| formula | symmetry | functional | spin-splitting energy ΔE (VB) [meV] | linear-in-k valence-band spin-splitting parameter [eV Å] | conduction-band spin splitting [meV] | spin-splitting strength α in the conduction band [eV Å] |
|---|---|---|---|---|---|---|
| Zn(dca)2 | Pnma | r2SCAN with spin–orbit coupling | 0.00 | 0.00 | 0.00 | 0.00 |
| C20H14O10Zn | P-1 | r2SCAN with spin–orbit coupling | 0.00 | 0.00 | 0.00 | 0.00 |